DFT results

optB88-vdW run on Mo₂Re₂S₅Te₃ [Pm, #6], neutral Te monovacancy (V_Te) (site 1 of 3), 48-atom cell (remark: doubtful: the cells may differ in a second way, such as a distortion that only some of them made, so their differences needn't come from the stated change) finished: density of states within about 0.4 eV of the Fermi energy = 0.392 states/eV per atom
HSE03 run on Sc₄Pd₂NiZn(112̄0) [R3̄m, #166], 6.9 Å film (remark: doubtful: it includes the strain energy of another functional's geometry) finished: γ_surf = 1.26 J/m2
PBEsol run on Co₄PtNi₈(100) [C2/m, #12], 7.8 Å film finished: calculated E_gap = 0.00 eV
HSE06 run on Zr₃Fe [P4/mmm, #123] finished: density of states within about 0.2 eV of the Fermi energy = 0.817 states/eV per atom, spin polarisation near the Fermi level = 2.81 %, largest on-site spin moment = 1.980 Bohr magnetons
optB88-vdW run on HfZr₂N(100) [Immm, #71], 9.9 Å film finished: work function φ = 3.13 eV
HSEsol run on Ca₂Rh(111) [Fm3̄m, #225], 15.7 Å film (remark: doubtful: it includes the strain energy of another functional's geometry) finished: γ_surf = 0.60 J/m2
PBEsol run on Hf₂NiSi₂ [P4/mbm, #127] finished: B0 = 171 GPa
r2SCAN run on Pd₆MgIn [Cmmm, #65] finished: ΔEf = -0.48 eV/atom
PBEsol run on Mg₅Sn₂ [Ibam, #72] finished: mean atomic volume = 23.0 Å³ per atom
HSEsol run on TaMo₂N₃(101̄0) [P3̄1m, #162], 4.3 Å film (remark: doubtful: it includes the strain energy of another functional's geometry) finished: γ_surf = 3.07 J/m2
vdW-DF2 run on Ge₂SnF₈, neutral F monovacancy (V_F) (site 1 of 3) in a sheet, 33-atom cell finished: net magnetic moment of the simulation cell (spin only) = 1 Bohr magnetons, largest on-site spin moment = 0.392 Bohr magnetons
HSE06 run on Co₂AuSn₄ [R3̄m, #166] finished: density of states within about 0.2 eV of the Fermi energy = 0.362 states/eV per atom